[r²SCAN] Na₂MnTeO₆ (space group R3), AFM, alternating (0001) planes: maximum site-projected spin moment = 2.829 Bohr magnetons, E − EFM (FM-initialized reference) = -0.91 meV per Mn atom
[r²SCAN-L] C₁₀H₈Cl₂CuI₂N₂ (space group P1̄), ε_[100] = +1.5%, uniaxial: maximum site-projected spin moment = 0.539 Bohr magnetons
[PBEsol] NdCN₂F (space group Cmcm): maximum site-projected spin moment = 2.840 Bohr magnetons
[HSE03] NpSbTe (space group P4/nmm): maximum site-projected spin moment = 3.853 Bohr magnetons
[HSE06] NbVO4 (space group Pmn21): maximum site-projected spin moment = 1.616 Bohr magnetons
[PBEsol] Fe₂Si (iron silicide) (space group P3̄m1), AFM, alternating (112̄0) planes (remark: doubtful: a label or description may not fit the structure that was computed): maximum site-projected spin moment = 2.520 Bohr magnetons, energy relative to the ferromagnetically initialized state = 42.27 meV per Fe atom
[N12-SX] Cs₂FeBrF₆ (space group I4/mmm), AFM, alternating (110) planes: maximum site-projected spin moment = 4.237 Bohr magnetons
[PBEsol] RuF₂Cl₂ (space group Cmmm), keeping the RuF₂Br₂ lattice: maximum site-projected spin moment = 1.547 Bohr magnetons